{"formula": "tetragonal NpAsTe", "sg": "P4/nmm, tetragonal", "xc": "DFT-PBEsol", "net magnetization [Bohr magnetons per atom]": 1.19}
{"formula": "orthorhombic MnFeIn", "sg": "Pnma, orthorhombic", "xc": "DFT-HSE06", "remark": "doubtful: it relaxed to a cell whose proportions differ from the given one's by over 8%", "net magnetization [Bohr magnetons per atom]": 2.43}